DFT results

With HSE06, we obtain for F on O's site next to Zr on La's site in hexagonal La2O3 (P-3m1) (charge +1, spin 1/2, on the O site with 6 La at a mean 2.73 Å, about C1 symmetry, nucleus: La with 7 O at 2.31 to 2.80 Å, 3.73 Å from the atom with the most spin) (remark: hardly checked against measurements for such a metal; the isotropic part lacks core polarization) an isotropic ¹³⁹La hyperfine coupling a of 49.6 MHz and an axial ¹³⁹La hyperfine coupling b (A∥ = a + 2b) of -0.98 MHz.